Bi4V2O11 (space group #8), electron carriers / HSE06 + SOC / Seebeck coefficient at 900 K (doping 1e+18 per cm³): -661 μV/K / Seebeck coefficient at 900 K (doping 1e+19 per cm³): -463 μV/K / Seebeck coefficient at 900 K (doping 1e+20 per cm³): -271 μV/K / Seebeck coefficient at 900 K (doping 1e+21 per cm³): -114 μV/K
MgGa2SiN4 (space group #121), electron carriers / HSE06 + SOC / Seebeck coefficient at 900 K (doping 1e+18 per cm³): -484 μV/K / Seebeck coefficient at 900 K (doping 1e+19 per cm³): -289 μV/K / Seebeck coefficient at 900 K (doping 1e+20 per cm³): -124 μV/K
BaMg4Ge3 (space group #123), electron carriers / HSE06 + SOC / Seebeck coefficient at 900 K (doping 1e+18 per cm³): 31 μV/K / Seebeck coefficient at 900 K (doping 1e+19 per cm³): 27 μV/K / Seebeck coefficient at 900 K (doping 1e+20 per cm³): -7 μV/K / Seebeck coefficient at 900 K (doping 1e+21 per cm³): -57 μV/K
RbVO2(SeO4)·3H2O (space group P21), holes / HSE06 + SOC (remark: The holes are so heavy that they may hop rather than move in bands, which the calculation assumes) / Seebeck coefficient at 900 K (doping 1e+18 per cm³): 799 μV/K / Seebeck coefficient at 900 K (doping 1e+19 per cm³): 601 μV/K / Seebeck coefficient at 900 K (doping 1e+20 per cm³): 402 μV/K / Seebeck coefficient at 900 K (doping 1e+21 per cm³): 200 μV/K
cubic BaF2 (space group Fm-3m), holes / HSE06 + SOC (remark: The holes are so heavy that they may hop rather than move in bands, which the calculation assumes) / Seebeck coefficient at 900 K (doping 1e+18 per cm³): 958 μV/K / Seebeck coefficient at 900 K (doping 1e+19 per cm³): 760 μV/K / Seebeck coefficient at 900 K (doping 1e+20 per cm³): 562 μV/K / Seebeck coefficient at 900 K (doping 1e+21 per cm³): 363 μV/K
Cu2MgSiSe4 (space group #121), p-type transport / r2SCAN + SOC / Seebeck coefficient at 900 K (doping 1e+18 per cm³): 760 μV/K / Seebeck coefficient at 900 K (doping 1e+19 per cm³): 570 μV/K / Seebeck coefficient at 900 K (doping 1e+20 per cm³): 375 μV/K / Seebeck coefficient at 900 K (doping 1e+21 per cm³): 199 μV/K
SrNiC2 (space group Amm2), electrons / HSE06 + SOC / Seebeck coefficient at 900 K (doping 1e+18 per cm³): -12 μV/K / Seebeck coefficient at 900 K (doping 1e+19 per cm³): -223 μV/K / Seebeck coefficient at 900 K (doping 1e+20 per cm³): -312 μV/K / Seebeck coefficient at 900 K (doping 1e+21 per cm³): -140 μV/K
AgInGeSe4 (space group I-4), holes / HSE06 + SOC / Seebeck coefficient at 900 K (doping 1e+18 per cm³): 730 μV/K / Seebeck coefficient at 900 K (doping 1e+19 per cm³): 532 μV/K / Seebeck coefficient at 900 K (doping 1e+20 per cm³): 337 μV/K / Seebeck coefficient at 900 K (doping 1e+21 per cm³): 160 μV/K
K2PtTe2 (space group #71), electron carriers / HSE06 + SOC / Seebeck coefficient at 900 K (doping 1e+18 per cm³): -676 μV/K / Seebeck coefficient at 900 K (doping 1e+19 per cm³): -480 μV/K / Seebeck coefficient at 900 K (doping 1e+20 per cm³): -282 μV/K / Seebeck coefficient at 900 K (doping 1e+21 per cm³): -93 μV/K
BaWTeO5F2 (space group #14), p-type transport / r2SCAN + SOC / Seebeck coefficient at 900 K (doping 1e+18 per cm³): 729 μV/K / Seebeck coefficient at 900 K (doping 1e+19 per cm³): 530 μV/K / Seebeck coefficient at 900 K (doping 1e+20 per cm³): 332 μV/K / Seebeck coefficient at 900 K (doping 1e+21 per cm³): 136 μV/K
GaSiS3 (space group #162), electron carriers / HSE06 + SOC / Seebeck coefficient at 900 K (doping 1e+18 per cm³): -687 μV/K / Seebeck coefficient at 900 K (doping 1e+19 per cm³): -489 μV/K / Seebeck coefficient at 900 K (doping 1e+20 per cm³): -294 μV/K / Seebeck coefficient at 900 K (doping 1e+21 per cm³): -121 μV/K
thallium(I) dihydrogen phosphate (TlH2PO4) (space group #14), p-type transport / r2SCAN + SOC / Seebeck coefficient at 900 K (doping 1e+18 per cm³): 785 μV/K / Seebeck coefficient at 900 K (doping 1e+19 per cm³): 587 μV/K / Seebeck coefficient at 900 K (doping 1e+20 per cm³): 389 μV/K / Seebeck coefficient at 900 K (doping 1e+21 per cm³): 196 μV/K
NH4La(SO4)2 (space group P21/m), holes / HSE06 + SOC (remark: The holes are so heavy that they may hop rather than move in bands, which the calculation assumes) / Seebeck coefficient at 900 K (doping 1e+18 per cm³): 887 μV/K / Seebeck coefficient at 900 K (doping 1e+19 per cm³): 689 μV/K / Seebeck coefficient at 900 K (doping 1e+20 per cm³): 490 μV/K / Seebeck coefficient at 900 K (doping 1e+21 per cm³): 293 μV/K
CuInSeS (space group #24), electron carriers / HSE06 + SOC / Seebeck coefficient at 900 K (doping 1e+18 per cm³): -371 μV/K / Seebeck coefficient at 900 K (doping 1e+19 per cm³): -190 μV/K / Seebeck coefficient at 900 K (doping 1e+20 per cm³): -69 μV/K
MgHgSi2P4 (space group I-4), holes / r2SCAN + SOC / Seebeck coefficient at 900 K (doping 1e+18 per cm³): 790 μV/K / Seebeck coefficient at 900 K (doping 1e+19 per cm³): 592 μV/K / Seebeck coefficient at 900 K (doping 1e+20 per cm³): 393 μV/K / Seebeck coefficient at 900 K (doping 1e+21 per cm³): 196 μV/K
Cu3PSe2S2 (space group #31), p-type transport / HSE06 + SOC / Seebeck coefficient at 900 K (doping 1e+18 per cm³): 697 μV/K / Seebeck coefficient at 900 K (doping 1e+19 per cm³): 500 μV/K / Seebeck coefficient at 900 K (doping 1e+20 per cm³): 306 μV/K / Seebeck coefficient at 900 K (doping 1e+21 per cm³): 141 μV/K
Li3AlN2 (space group Ia-3), holes / HSE06 + SOC / Seebeck coefficient at 900 K (doping 1e+18 per cm³): 833 μV/K / Seebeck coefficient at 900 K (doping 1e+19 per cm³): 634 μV/K / Seebeck coefficient at 900 K (doping 1e+20 per cm³): 436 μV/K / Seebeck coefficient at 900 K (doping 1e+21 per cm³): 238 μV/K
LiYSiO4 (space group #14), p-type transport / HSE06 + SOC / Seebeck coefficient at 900 K (doping 1e+18 per cm³): 807 μV/K / Seebeck coefficient at 900 K (doping 1e+19 per cm³): 609 μV/K / Seebeck coefficient at 900 K (doping 1e+20 per cm³): 411 μV/K / Seebeck coefficient at 900 K (doping 1e+21 per cm³): 223 μV/K
ordered Cd0.875Zn0.125Te (space group #216), p-type transport / r2SCAN + SOC (remark: The undoped crystal's own electrons and holes change the coefficient by 10 μV/K or more up to 10¹⁸ per cm³ at 900 K, and the second set's often at heavier doping and lower temperature too. Those values hang on the gap, and on giving electrons and holes the same relaxation time. r2SCAN usually makes a gap too narrow. HSE06 gives these bands a gap of 1.32 eV) / Seebeck coefficient at 900 K (doping 1e+18 per cm³): 609 μV/K / Seebeck coefficient at 900 K (doping 1e+19 per cm³): 426 μV/K / Seebeck coefficient at 900 K (doping 1e+20 per cm³): 235 μV/K / Seebeck coefficient at 900 K (doping 1e+21 per cm³): 84 μV/K
NaZn4As3 (space group #166), p-type transport / HSE06 + SOC / Seebeck coefficient at 900 K (doping 1e+18 per cm³): -78 μV/K / Seebeck coefficient at 900 K (doping 1e+19 per cm³): 338 μV/K / Seebeck coefficient at 900 K (doping 1e+20 per cm³): 208 μV/K / Seebeck coefficient at 900 K (doping 1e+21 per cm³): 85 μV/K
ordered Sn0.875Ge0.125O2 (space group #71), p-type transport / HSE06 + SOC / Seebeck coefficient at 900 K (doping 1e+18 per cm³): 688 μV/K / Seebeck coefficient at 900 K (doping 1e+19 per cm³): 490 μV/K / Seebeck coefficient at 900 K (doping 1e+20 per cm³): 294 μV/K / Seebeck coefficient at 900 K (doping 1e+21 per cm³): 112 μV/K
CaGaAlSe4 (space group P4/nbm), holes / HSE06 + SOC / Seebeck coefficient at 900 K (doping 1e+18 per cm³): 719 μV/K / Seebeck coefficient at 900 K (doping 1e+19 per cm³): 521 μV/K / Seebeck coefficient at 900 K (doping 1e+20 per cm³): 324 μV/K / Seebeck coefficient at 900 K (doping 1e+21 per cm³): 140 μV/K
BeAlSiO4(OH) (space group P21/c), electrons / r2SCAN + SOC / Seebeck coefficient at 900 K (doping 1e+18 per cm³): -543 μV/K / Seebeck coefficient at 900 K (doping 1e+19 per cm³): -346 μV/K / Seebeck coefficient at 900 K (doping 1e+20 per cm³): -163 μV/K
ordered KTe0.5S1.5 (space group #14), electron carriers / r2SCAN + SOC / Seebeck coefficient at 900 K (doping 1e+18 per cm³): -690 μV/K / Seebeck coefficient at 900 K (doping 1e+19 per cm³): -491 μV/K / Seebeck coefficient at 900 K (doping 1e+20 per cm³): -291 μV/K / Seebeck coefficient at 900 K (doping 1e+21 per cm³): -86 μV/K